Computed values

crystal & space group & theory & remark & result \\
\hline
tetragonal RaPbZrTiO6 & P4mm, No. 99 & DFT-r2SCAN & - & hole effective mass mh* in the (001) plane 1.2 m₀ \\
orthorhombic Ti8VSn2 & Immm, No. 71 & DFT-r2SCAN & - & avg. Bader charge (Ti) 0.60 e; avg. Bader charge (V) -1.15 e; avg. Bader charge (Sn) -1.81 e \\
GdDyCCl2 & P3m1 & r²SCAN+rVV10 & - & NV (300 K) 3.7e+20 cm⁻³; ΔE to next VB (same spin) 0.00 eV; splitting between the highest spin-up and highest spin-down valence states 0.07 eV \\
Ti2Te3 & P21/m & r²SCAN+rVV10 & - & N_3d(EF) of Ti in states/(eV·Ti atom) 0.95; N_5s(EF) of Te in states/(eV·Te atom) 0.006; N_5p(EF) of Te in states/(eV·Te atom) 0.079 \\
Fe4Rh5Au & P4/mmm & DFT-r2SCAN & - & net magnetization 1.85 μB/atom \\
tetragonal NiPtO4 & I41md, No. 109 & r²SCAN+U & - & avg. Bader charge (Ni) 1.50 e; avg. Bader charge (Pt) 1.91 e; avg. Bader charge (O) -0.85 e \\
monoclinic Y6PtTe3Se2 & C2/m, No. 12 & r²SCAN+rVV10 & - & total ms (with SOC) 0.11 μB per formula unit \\
Mn2RhIr9 & P4/mmm & DFT-r2SCAN & - & net magnetization 0.00 μB/atom \\
tetragonal KAc2AlO5 & I4/mcm, No. 140 & r²SCAN shifted to the HSE06 gap & - & photon energy at which the direct absorption coefficient reaches 1 μm⁻¹ 5.60 eV; calculated onset–gap separation (E_onset − E_gap) 0.20 eV; photon energy at which the direct absorption coefficient reaches 10 μm⁻¹ 6.45 eV; α_dir(589 nm) 0.00 per μm; η_max of an ideal 0.5 μm thick solar cell (direct transitions only) 0.0 % \\
orthorhombic Sc4CS2 & Cmmm, No. 65 & DFT-r2SCAN & - & reflectivity (450 nm) 31 %; reflectivity (550 nm) 27 %; reflectivity (633 nm) 33 %; reflectivity (650 nm) 33 % \\
tetragonal GdRh2B2C & I4/mmm, No. 139 & DFT-r2SCAN & - & optical dielectric constant (real part, 633 nm) 3.3; ε2 at 633 nm 18 \\
orthorhombic Zn2In3Ga9 & Immm, No. 71 & DFT-r2SCAN & - & DOS at the Fermi level 0.32 per eV per atom \\
monoclinic CdI2Cl8 & C2/c, No. 15 & r²SCAN+rVV10 & - & E above hull 27 meV atom⁻¹; cohesive energy (E_coh) 1.96 eV/atom; D_calc 3.34 g/cm3; E_form (SOC) -0.622 eV/atom \\
rhombohedral CsAg2InBr6 & R3, No. 146 & r²SCAN+rVV10 shifted to the HSE06 gap & - & calculated onset–gap separation (E_onset − E_gap) 0.64 eV; photon energy at which the direct absorption coefficient reaches 10 μm⁻¹ 3.60 eV; α_dir(589 nm) 0.00 per μm; η_max of an ideal 0.5 μm thick solar cell (direct transitions only) 6.6 % \\
monoclinic Cs2La2CeO6 & C2/m, No. 12 & DFT-r2SCAN & - & E above hull 23 meV atom⁻¹; cohesive energy (E_coh) 5.78 eV/atom; D_calc 5.26 g/cm3 \\
trigonal NiRhAsO6 & P-31c, No. 163 & r²SCAN+U & - & electron spin polarisation at εF 100 % \\
monoclinic LaNb3O9 & P21/m, No. 11 & DFT-r2SCAN & - & Vzz(La) 15.7 ×10²¹ V/m²; asymmetry parameter of the electric field gradient at La 0.13; magnitude of the La quadrupole coupling constant 78.3 MHz; highest La NQR frequency 16.7 MHz \\
Cs2(NO2)(NO3) & Ima2 & DFT-r2SCAN & - & electron effective mass m* 11.00 m₀ \\
monoclinic Y2V3O9 & P21, No. 4 & r²SCAN+U & - & opposite-spin valence band edge below the VBM 1.68 eV; E_CBM(opposite spin) − E_CBM 0.54 eV \\
cubic La3Sn & Pm-3m, No. 221 & DFT-r2SCAN & - & color coordinate L* 81; a* coordinate in CIELAB color space 1; CIELAB b* (+ yellow, − blue) 6; C* (CIELAB color) 6 \\
hexagonal V2SiC & P63/mmc, No. 194 & DFT-r2SCAN & - & atomic volume 11.2 Å^3/atom \\
claudetite (As2O3) & P21/c & r²SCAN+rVV10 & - & average Bader volume of As 15.9 Å³; average Bader volume of O 14.7 Å³ \\
La2FeAl4Ge2 & I4/mmm & DFT-r2SCAN & - & enthalpy of formation -0.55 eV/atom \\
VWMo3 & Cmcm & DFT-r2SCAN & - & volume-specific absorption cross-section σ_abs/V of a small sphere in H₂O (400–700 nm) 10 μm²/μm³; volume-specific absorption cross-section σ_abs/V of a small sphere in H₂O (700–1350 nm) 3.9 μm²/μm³ \\
orthorhombic RhCuGa2 & Cmme, No. 67 & DFT-r2SCAN & - & DOS at the Fermi level 0.11 per eV per atom \\
trigonal RbCuMn2Cl8 & P-3, No. 147 & r²SCAN+U+rVV10 & - & saturation magnetisation μ_0M_s 0.32 T \\
tetragonal MgZr2 & I4/mmm, No. 139 & DFT-r2SCAN & - & number of interstitial electrons per formula unit 0.11 \\
Rb2PtF8 & C2/m & DFT-r2SCAN & - & Vzz(Rb) -3.73 ×10²¹ V/m²; asymmetry parameter of the electric field gradient at Rb 0.65; magnitude of the Rb quadrupole coupling constant 12.1 MHz; highest Rb NQR frequency 6.44 MHz \\
RhCu2 & P-3m1 & DFT-r2SCAN & - & unscreened Drude plasma energy 6.32 eV; minimum Drude plasma frequency over polarization directions 5.51 eV; position of the lowest plasmon resonance 9.92 eV; plasmonic figure of merit −ε′/ε″ at 633 nm 0.76; solar-weighted absorptance of an optically thick sample 27 %; T_lum (film thickness 10 nm) 22 % \\
monoclinic La6Co2Ru & C2/m, No. 12 & DFT-r2SCAN & - & mean interband ε″ (800–2500 nm) 38 \\
rhombohedral Na4Tb3PuS8 & R-3m, No. 166 & DFT-HSE06 & 4f levels left out & calculated energy gap 2.66 eV \\
rhombohedral Te4O9 & R-3, No. 148 & r²SCAN+rVV10 shifted to the HSE06 gap & - & photon energy at which the direct absorption coefficient reaches 1 μm⁻¹ 3.77 eV; calculated onset–gap separation (E_onset − E_gap) 0.19 eV; photon energy at which the direct absorption coefficient reaches 10 μm⁻¹ 3.89 eV; α_dir(589 nm) 0.00 per μm; η_max of an ideal 0.5 μm thick solar cell (direct transitions only) 0.3 % \\